{"compound": "Hf2Ni3Be", "space_group": "P63/mmc", "method": "DFT-r2SCAN", "ρ [g/cc]": 11.42, "energy relative to the most stable decomposition products [meV per atom]": 52, "E_coh per atom [eV/atom]": 5.52, "total DOS at the Fermi energy [per eV per atom]": 0.69}
{"compound": "Ga2HfBr6", "space_group": "P-31m, No. 162", "method": "r²SCAN+rVV10", "cell volume per atom [A^3/atom]": 32.6}
{"compound": "TlSe-type TlS", "method": "DD-r²SCANH with spin-orbit coupling", "lowest direct band-to-band transition energy minus band gap in DD-r2SCANH [eV]": 0.14}
{"compound": "MgBeF4", "space_group": "P6222, No. 180", "method": "DFT-r2SCAN", "magnetic moment [Bohr magnetons per atom]": 0.00}
{"compound": "Th7Hg3", "space_group": "P63mc", "method": "DFT (LDA)", "E_form [eV/atom]": -0.09}
{"compound": "MoPtAl6", "space_group": "Pmn21, No. 31", "method": "DFT-r2SCAN", "cell volume per atom [A^3/atom]": 18.5}
{"compound": "YCo4B", "space_group": "P6/mmm, No. 191", "system": "non-spin-polarized", "method": "DFT-r2SCAN", "bulk modulus B [GPa]": 185}
{"compound": "SiSBr2", "space_group": "P21/c, No. 14", "method": "r²SCAN+D4", "ρ [g/cc]": 3.01, "energy relative to the most stable decomposition products [meV per atom]": 7, "measured": "SiSBr2 (phase not stated): density 2.945 g/cm³ (orthorhombic, X-ray density)"}